First-principles data

With hybrid DFT (HSE06), we obtain for hexagonal ordered Ge₀.₅Si₀.₅As (P6₃/mmc) a calculated smallest direct gap of 1.38 eV.
Calculations on tetragonal ClF₂Rb (P4/mmm) with hybrid DFT (HSE06) yield a calculated smallest direct gap of 4.60 eV.
With isotropic Eliashberg theory in PBEsol, we obtain for tetragonal AlLiSi (P4/nmm) an isotropic Eliashberg T_c of 0.2 K.
Calculations on tetragonal H₄InY₃ (P4/mmm) with DFT (r2SCAN) yield a 300 K resistivity of 8-nm-wide square nanowires calculated with the r²SCAN functional of 34.6 μΩ·cm.
Calculations on cubic BiLiSe₂ (Fd3̄m) with DFT (r2SCAN) yield an ε(0) of 112.1.
With r²SCAN+rVV10, we obtain for orthorhombic As₂GeSe₂Si (Pnna) a V/N of 25.1 Å3/atom.
With r²SCAN+rVV10 with independent particles and r²SCAN+rVV10's gap, where absorption reaches 1 per μm, we obtain for tetragonal AsCdRb (P4/nmm) (remark: by direct transitions alone, 0.14 eV above the indirect gap) an E(α = 1 μm⁻¹) of 0.73 eV.
With DFT (r2SCAN), we obtain for cubic Cd₂MgY (Fm3̄m) a room-temperature resistivity of 11.0 μΩ·cm.
With hybrid DFT (HSE06), we obtain for SiSeS (Ima2) a V/N of 34.2 Å3/atom.
With DFT (r2SCAN), we obtain for monoclinic In₂LiMg₂ (C2/m) a flat-surface solar absorptance of 23 %, a plasmonic figure of merit −ε′/ε″ at 300 nm of 3.05, an optical reflectance for 300 nm light of 83 %, a T_vis (daylight, 10 nm thick film) of 14 %, a polarization-dependent reflectance difference (300 nm) of 9 points and a middle principal plasma frequency normalised by the highest of 0.92.
With anisotropic Eliashberg theory in PBEsol, we obtain for tetragonal LaSiTc (P4/nmm) a superconducting critical temperature T_c (anisotropic Migdal–Eliashberg) of 0.7 K.
Calculations on rhombohedral lanthanum gallate (R3̄c) (temperature: 300) with DFT (r2SCAN) yield a lattice thermal conductivity along the most conductive direction at room temperature (BTE, r2SCAN) of 3.97 W m⁻¹ K⁻¹, a minimum over directions of the lattice thermal conductivity κ_l at room temperature from r2SCAN Boltzmann transport of 3.05 W m⁻¹ K⁻¹, a κ_ph anisotropy ratio (max/min, 300 K, r2SCAN-BTE) of 1.30, an isotopically pure average lattice thermal conductivity at room temperature (r2SCAN, BTE) of 3.36 W m⁻¹ K⁻¹, a mean phonon Γ/ω (r2SCAN, 300 K) of 3.9 % and a wave-like tunneling fraction of the lattice thermal conductivity at room temperature from the Boltzmann transport equation with r2SCAN of 16 %.
With hybrid DFT (HSE06), we obtain for trigonal AsHgO₃ (P3̄1m) a calculated smallest direct gap of 2.92 eV, a density of 6.86 g/cm3 and a decomposition energy (negative if stable) of -35 meV atom⁻¹.
Calculations on Ba2HgWO6 (I4/m) with DFT (r2SCAN) yield an electron effective mass m* of 0.39 m0.
Calculations on monoclinic Br₆Pb₄Te (Cm) with r²SCAN+rVV10 yield an E_form of -0.93 eV/atom.
Calculations on cubic BBiSc₃ (Pm3̄m) with DFT (r2SCAN) yield a phonon-limited resistivity at room temperature along the most conductive direction (r2SCAN) of 36.14 μΩ·cm, a ρ_max/ρ_min over crystal directions in r2SCAN of 1, a ρ_ph(77 K) from Ziman's formula with r2SCAN of 4.82 μΩ·cm, a temperature coefficient of the phonon-limited resistivity at room temperature in r2SCAN of 0.38 % per K, an electron momentum relaxation time at room temperature (Drude model) of 14.1 fs and a plasma energy ħω_p (r2SCAN) of 3.10 eV.
Calculations on 6H-barium germanate (P6₃/mmc) with hybrid DFT (HSE06) yield a calculated band gap of 2.53 eV.
With r²SCAN+rVV10, we obtain for LiSr2CuSb2 (P-6m2) a calculated band gap of 0.61 eV.
Calculations on trigonal GaNOZn (P3m1) with r²SCAN+rVV10 yield a calculated band gap of 1.71 eV.
With DFT (r2SCAN), we obtain for orthorhombic B₂Ir₂La (Fddd) an E_form of -0.85 eV/atom.
Calculations on BaPoF6 (R-3) with DFT (r2SCAN) yield an ω_max(Γ) without LO-TO splitting of 512 1/cm.
With r²SCAN+rVV10, we obtain for monoclinic Br₄NNbPb (C2) an electron effective mass m* of 0.95 m0.
Calculations on tetragonal HgO₆SrTi₂ (P4₂/nmc) with hybrid DFT (HSE06) yield a calculated band gap of 3.08 eV.
With DFT (r2SCAN), we obtain for orthorhombic Cd₅Rh₂ (Pbam) a magnetization M of 0.00 μ_B/atom.
With DFT (r2SCAN), we obtain for hexagonal Ga₄Ti₅ (P6₃/mcm) a density of 5.98 g/cm3, a decomposition energy (negative if stable) of 18 meV atom⁻¹, an energy of cohesion of 4.36 eV/atom and a density of states at the Fermi level of 0.84 per eV per atom.
Calculations on tetragonal silver iron sulfide (AgFeS₂) (I4̄2d) with r²SCAN+rVV10 yield a density of 4.63 g/cm3, a decomposition energy (negative if stable) of 7 meV atom⁻¹ and an energy of cohesion of 3.98 eV/atom. When it is measured, the density is 4.53 g/cm³ (chalcopyrite).
With vdW-DF3-opt2, we obtain for 1T-SSeTi a magnetization M of 0.00 μ_B/atom.
With r²SCAN+rVV10, we obtain for hexagonal NaNbS₂ (P6̄m2) an E_form of -1.44 eV/atom.
Calculations on hexagonal CuNaTe₄Zn₃ (P6₃mc) with HSE06+D3 yield a calculated band gap including spin-orbit coupling of 1.79 eV and a decomposition energy (negative if stable) of 68 meV atom⁻¹.
With DFT (r2SCAN), we obtain for tetragonal Ag₆As₂Ba (P4/mmm) an E_form of -0.31 eV/atom.
Calculations on rhombohedral ordered PbTe₀.₅Se₀.₅ (R3̄m) with r²SCAN+rVV10 yield an E_form of -0.57 eV/atom.
With DFT (r2SCAN), we obtain for orthorhombic ruthenium diboride an E_form of -0.31 eV/atom.